Calculated properties

Formula  Case  Method  Remark  Result
α-cristobalite SiO2(101) with 4.9 single silanols per nm²  reaction Y-O-H* + Hf(NMe2)4 → Y-O-Hf(NMe2)3* + HNMe2 (next cycle's ligand exchange; following O-H* + YCp3 → O-Y(C5H5)2* + CpH and then O-Y(C5H5)2* + H2O → O-Y(C5H5)(OH)* + CpH and then O-Y(C5H5)(OH)* + H2O → O-Y(OH)2* + CpH; the grafted Y is bonded to three O and one OH of the surface), 1.63 nm² cell  HSE06-D3(BJ)//r2SCAN+rVV10  r2SCAN+rVV10 missed its lab check on barriers; a barrierless path may exist; a lower path may exist; a surface group had already gained or lost an atom, unlike in the equation; the reference surface relaxed to a lower form; the starting fragment isn't quite the equation's  activation barrier (from the adsorbed state) 0.25 eV; transition-state energy (relative to the separated reactants) -1.42 eV; reverse barrier (from the adsorbed products) 0.92 eV
bare Si(001)-2×1 surface with one Ge atom occupying the closest equivalent top-layer position that has no bond to the site  reaction AsH3(g) → AsH2* + H* (dissociative adsorption) at the two atoms of one dimer (bare Si and bare Si), 2.36 nm² cell  r2SCAN+rVV10  this method missed its lab check on barriers  activation barrier (from the adsorbed state) 0.58 eV; transition-state energy (relative to the separated reactants) -0.41 eV; reverse barrier 2.09 eV
dimerized Si(100)-(2×1), θ(H) = 1 ML, one H on every dimer atom  reaction Si-H* + MoO2Cl2 → Si-Cl* + MoHO2Cl (ligand's swap with surface hydrogen), 1.18 nm² cell  RPBE//r2SCAN+rVV10  not checked against measurements  activation barrier (from the adsorbed state) 1.11 eV; transition-state energy (relative to the separated reactants) 1.53 eV; reverse barrier (from the adsorbed products) 0.61 eV; overall barrier (largest rise from any state to a later one, desorption included) 1.53 eV
Cu (111), bare  reaction toluidine → C7H8N* + H* (by C-H scission; toluidine = p-toluidine), 0.88 nm² cell  rev-vdW-DF2//r2SCAN+rVV10  r2SCAN+rVV10 missed its lab check on barriers  activation barrier (from the adsorbed state) 1.42 eV; transition-state energy (relative to the separated reactants) 0.44 eV